orthorhombic NbCrN₂ (Pmm2), uniaxially strained by -1.2% along [001]
functional: PBEsol
longest distance from N to its first shell of neighbours: 2.146 Å
mean transverse strain: 0.252 %

orthorhombic Ti₃MoN₂ (Imm2), uniaxially strained by +3% along [001]
functional: r²SCAN
longest distance from N to its first shell of neighbours: 2.091 Å
mean transverse strain: -0.598 %

monoclinic In₂GaAl₃N₆ (Cm), uniaxially strained by +2.4% along [100]
functional: PBEsol
longest distance from N to its first shell of neighbours: 2.173 Å
mean transverse strain: -0.655 %

monoclinic Sc₄InN₅ (C2/m), (001) biaxial strain, ε = -0.8%
functional: PBE
longest distance from N to its first shell of neighbours: 2.353 Å
strain normal to the (001) plane: 0.504 %

monoclinic Ge₃Si₃N₈ (Pm), uniaxially strained by -2% along [001]
functional: PBEsol
longest distance from N to its first shell of neighbours: 1.846 Å
mean transverse strain: 0.584 %

orthorhombic BN (Fmm2), uniaxially strained by -1% along [010]
functional: rev-vdW-DF2
longest distance from N to its first shell of neighbours: 1.449 Å
mean transverse strain: -0.001 %

monoclinic YSc₂Ga₃N₆ (C2), (010) biaxial strain, ε = +0.5%
functional: PBEsol
longest distance from N to its first shell of neighbours: 2.347 Å
strain normal to the (010) plane: -0.274 %

monoclinic YInN₂ (P2₁/m), (010) biaxial strain, ε = +1.5%
functional: r²SCAN
longest distance from N to its first shell of neighbours: 2.526 Å
strain normal to the (010) plane: -1.065 %

monoclinic InGa₅N₆ (Cm), (001) biaxial strain, ε = -1%
functional: PBEsol
longest distance from N to its first shell of neighbours: 2.111 Å
strain normal to the (001) plane: 0.817 %

Hf2Zr5N7 (C2/m), -1.2% biaxial strain in the (010) plane
functional: PBEsol
longest distance from N to its first shell of neighbours: 2.294 Å
strain normal to the (010) plane: 0.884 %

monoclinic GeSi₂N₄ (Pm), uniaxially strained by -1.6% along [100]
functional: PBEsol
longest distance from N to its first shell of neighbours: 1.831 Å

orthorhombic Y₃ScIn₂N₆ (Pmmm), (001) biaxial strain, ε = +1%
functional: r²SCAN
longest distance from N to its first shell of neighbours: 2.442 Å
strain normal to the (001) plane: -0.505 %

Hf5ZrN6 (P2/m), +1% uniaxial strain along [010]
functional: r²SCAN
longest distance from N to its first shell of neighbours: 2.316 Å
mean transverse strain: -0.282 %

monoclinic Ta₃Nb₃CN₅ (Cm), (001) biaxial strain, ε = +0.8%
functional: PBEsol
longest distance from N to its first shell of neighbours: 2.234 Å
strain normal to the (001) plane: -0.528 %

orthorhombic AlB₃N₃P (Pmm2), at a pressure of 4.5 GPa
functional: PBE+D3(BJ)
longest distance from N to its first shell of neighbours: 1.557 Å
change in volume: -9.423 %

orthorhombic YInAlN₃ (Imm2), at a pressure of 8 GPa
functional: r²SCAN
longest distance from N to its first shell of neighbours: 2.394 Å
change in volume: -3.824 %

orthorhombic Zn₂NBr (Pnma)
functional: PBE
longest distance from N to its first shell of neighbours: 1.951 Å

alpha-TiNBr (Pmmn), -3% uniaxial strain along [001]
functional: PBE+D3(BJ)
longest distance from N to its first shell of neighbours: 2.006 Å
mean transverse strain: 0.205 %

orthorhombic Ta₃N₅ (Cmcm), (001) biaxial strain, ε = -1.2%
functional: PBE
longest distance from N to its first shell of neighbours: 2.257 Å
strain normal to the (001) plane: 0.961 %

Sc5InN6 (C2/m), -1.6% biaxial strain in the (001) plane
functional: PBE
longest distance from N to its first shell of neighbours: 2.380 Å
strain normal to the (001) plane: 1.089 %

TiMoN (Imma), +0.5% uniaxial strain along [010]
functional: PBEsol
longest distance from N to its first shell of neighbours: 2.139 Å
mean transverse strain: -0.153 %

triclinic Si₁₁GeN₁₆ (P1), uniaxially strained by +2% along [001]
functional: r²SCAN
longest distance from N to its first shell of neighbours: 1.842 Å
mean transverse strain: -0.481 %

orthorhombic TaVN₂ (Pmm2), uniaxially strained by -1% along [100]
functional: PBE
longest distance from N to its first shell of neighbours: 2.176 Å
mean transverse strain: 0.154 %

orthorhombic HfZr₂TiN₄ (Pmm2), (001) biaxial strain, ε = -1%
functional: r²SCAN
longest distance from N to its first shell of neighbours: 2.308 Å
strain normal to the (001) plane: 0.545 %

monoclinic Hf₂Zr₃TiN₆ (Cm), (001) biaxial strain, ε = +1.5%
functional: PBEsol
longest distance from N to its first shell of neighbours: 2.318 Å
strain normal to the (001) plane: -0.909 %

monoclinic In₃AlN₄ (Pm), (100) biaxial strain, ε = +1.5%
functional: r²SCAN
longest distance from N to its first shell of neighbours: 2.252 Å
strain normal to the (100) plane: -1.066 %

NbVN2 (Pmma), +1.5% biaxial strain in the (010) plane
functional: PBE
longest distance from N to its first shell of neighbours: 2.188 Å
strain normal to the (010) plane: -0.838 %

orthorhombic CeNO₄ (Cmcm), uniaxially strained by -3% along [100]
functional: PBE
longest distance from N to its first shell of neighbours: 1.299 Å
mean transverse strain: 0.987 %

orthorhombic BAlNSb (Pmm2)
functional: PBEsol
longest distance from N to its first shell of neighbours: 1.562 Å

Sc5Al2N7 (C2/m), -1.5% biaxial strain in the (001) plane
functional: PBEsol
longest distance from N to its first shell of neighbours: 2.254 Å
strain normal to the (001) plane: 0.906 %

orthorhombic Hf₂ZrTiN₄ (Pmm2), (001) biaxial strain, ε = -2%
functional: PBE
longest distance from N to its first shell of neighbours: 2.309 Å
strain normal to the (001) plane: 1.443 %

orthorhombic BC₂N (P222₁), (010) biaxial strain, ε = -1.6%
functional: PBEsol
longest distance from N to its first shell of neighbours: 1.570 Å
strain normal to the (010) plane: 0.519 %